Computed values

According to r2SCAN meta-GGA, the Cu-S pair (Cu on Ru's site and S on Ru's site) in ruthenium (Ru) (space group P6$_{3}$/mmc) (96-site supercell, pair separation 2.99 Å, lattice-site separation 2.65 Å, 2 common host neighbors) has an excess relaxation volume of the pair over the two separated defects combined of 0.0 Å3, a greatest distance moved by a host atom of 0.06 Å, a q$_{Bader}$(Cu) of 0.08 e, a nearest Cu–Ru separation of 2.64 Å, a displacement of Cu from the ideal lattice site of 0.04 Å and a q$_{Bader}$(S) of -0.55 e.
At the r2SCAN meta-GGA level, the Ti-F pair (Ti on Mo's site and F off-centre on a vacant Mo site) in molybdenum (Mo) (space group Im$\bar{3}$m) (cell with 108 lattice sites, actual separation 3.79 Å, nominal site separation 4.46 Å, 2 bridging host atoms, F 5-fold coordinated to Mo) shows an excess relaxation volume of the pair over the two separated defects combined of -0.1 Å3, a greatest distance moved by a host atom of 0.08 Å, a q$_{Bader}$(Ti) of 1.21 e, a nearest Ti–Mo separation of 2.74 Å, a displacement of Ti from the ideal lattice site of 0.01 Å and a q$_{Bader}$(F) of -0.79 e.
At the r2SCAN meta-GGA level, the Mn-Mn pair (Mn on Al's site) in ruthenium aluminide (RuAl) (space group Pm$\bar{3}$m) (CsCl-type structure, 108-site supercell, pair separation 4.23 Å (ideal site separation 4.22 Å), 2 shared host neighbours, antiparallel moments) shows an excess relaxation volume of the pair over the two separated defects combined of -0.1 Å3, a greatest distance moved by a host atom of 0.02 Å, a q$_{Bader}$(Mn) of 0.71 e, a nearest Mn–Ru separation of 2.57 Å and a displacement of Mn from the ideal lattice site of 0.00 Å.